First-principles data

LDA run on trigonal Mg₆Rh₂Pt (P-3m1) finished: electronic density of states near the Fermi level (within about 0.2 eV) = 0.304 states/eV per atom
r2SCAN run on hexagonal Al₃Y₃AgCuHg (P-6) finished: electronic density of states near the Fermi level (within about 0.2 eV) = 0.425 states/eV per atom
vdW-DF-cx run on cubic PtHg₇ (Fm-3m) finished: electronic density of states near the Fermi level (within about 0.2 eV) = 0.440 states/eV per atom
r2SCAN+D3(BJ) run on orthorhombic Al₂B₃N₄As (Imm2) finished: electronic density of states near the Fermi level (within about 0.2 eV) = 0.091 states/eV per atom
r2SCAN run on rhombohedral In₃GaBSb₅ (R3m) finished: electronic density of states near the Fermi level (within about 0.2 eV) = 0.067 states/eV per atom
vdW-DF3-opt2 run on tetragonal PtRh₄ (I4/m) finished: electronic density of states near the Fermi level (within about 0.2 eV) = 1.463 states/eV per atom
HSE06 run on cubic Ru₃Si (Fm-3m) finished: electronic density of states near the Fermi level (within about 0.2 eV) = 0.399 states/eV per atom, near-E_F spin polarization = 74.89 %, highest spin moment of any atom = 2.141 μB
r2SCAN run on Ru7Ni3 (P-6m2) finished: electronic density of states near the Fermi level (within about 0.2 eV) = 1.008 states/eV per atom
HSE03 run on tetragonal Fe₂AgGa₃ (P4/mmm), on the lattice of Fe2AgAl3 finished: electronic density of states near the Fermi level (within about 0.2 eV) = 0.251 states/eV per atom, near-E_F spin polarization = -11.31 %, highest spin moment of any atom = 2.485 μB
r2SCAN run on VNi (P4/mmm), -0.5% uniaxial strain along [001] finished: electronic density of states near the Fermi level (within about 0.2 eV) = 0.896 states/eV per atom, average Fermi velocity = 3.766 10⁵ m/s, total energy per atom referenced to zero strain = 0.312 meV/atom, uniaxial stress (tension positive) = -1.384 GPa
PBEsol run on rhombohedral Pt₃Cu₄ (R3m), at 3 GPa finished: electronic density of states near the Fermi level (within about 0.2 eV) = 0.493 states/eV per atom
OFR2 run on A15 Zr₃Au (Pm-3n), +1.5% biaxial strain in the (111) plane finished: electronic density of states near the Fermi level (within about 0.2 eV) = 1.041 states/eV per atom
BLYP run on Zr4B3C (Pm-3m) finished: electronic density of states near the Fermi level (within about 0.2 eV) = 0.505 states/eV per atom
OFR2 run on rhombohedral Li₂BaCd₂Ge₂ (R-3m) finished: electronic density of states near the Fermi level (within about 0.2 eV) = 0.254 states/eV per atom
r2SCAN run on rhombohedral Au₂Pb₅ (R-3m) finished: electronic density of states near the Fermi level (within about 0.2 eV) = 0.517 states/eV per atom, isotropic shear modulus μ (Hill approximation) = 6.36 GPa, VRH Young's modulus = 18.33 GPa, stiffness matrix element C11 = 61.58 GPa, stiffness matrix element C12 = 48.02 GPa, stiffness matrix element C13 = 50.94 GPa
GW (G0W0@PBEsol) run on B2 CoSi, -4.5% biaxial strain in the (001) plane finished: electronic density of states near the Fermi level (within about 0.2 eV) = 0.636 states/eV per atom, near-E_F spin polarization = 27.71 %